DFT results

(010) YWN₃ surface (C2/m), 3.6 Å thick film
functional: HSE12s
electron affinity χ: 3.93 eV

ZrSeHI (R3m), nanosheet, 1-layer-thick film
functional: HSE06+D3(BJ)
remark: doubtful
electron affinity χ: 2.41 eV

copper(II) tetracyanidoborate (C2/m), nanosheet, number of layers: 2
functional: SOGGA
electron affinity χ: 7.99 eV

CsAgCl2 (P4/nmm), (100) surface, 9.9 Å film
functional: MGGAC
electron affinity χ: 2.36 eV